DFT results

crystal  case  method  remark  A_iso(¹³C) [MHz]  b(¹³C) (where A∥ = a + 2b) [MHz]
diamond (C)  substitutional titanium dopant, charge +1, spin 1/2, about C1 symmetry, nucleus: C with 4 C at 1.53 to 1.55 Å, 3.63 Å from the atom with the most spin  r2SCAN on HSE06 geometries  in a test radical the isotropic part was over 25% off the all-electron value  4.55  1.97